Simulation summary

orthorhombic ZnF₂ in No. 62, at 2.5 gigapascals / PET-OMAD-S (machine-learned potential) / relative enthalpy ΔH (vs. rutile phase) 101.8 meV atom⁻¹
fluorite RuO₂, at 3 gigapascals / rSCAN (remark: doubtful: it includes the strain energy of another functional's geometry) / relative enthalpy ΔH (vs. rutile phase) 134.2 meV atom⁻¹